DFT results

compound, symmetry, system, functional, remark, result
Ba5Ta4O15, P-3m1, -, r2SCAN meta-GGA, -, magnetic moment per atom 0.0 Bohr magnetons per atom
C2O4Zn, P2_1/c, -, r2SCAN meta-GGA, -, atomic volume 10 Å^3/atom
AgCu3, P4/nmm, C interstitial defect (C_i), r2SCAN meta-GGA, for that concentration alone, binding energy E_b of one inserted C atom -2.45 eV
ScTe, P6_3/mmc, -, r²SCAN+rVV10, -, formation energy per atom -1.3 eV/atom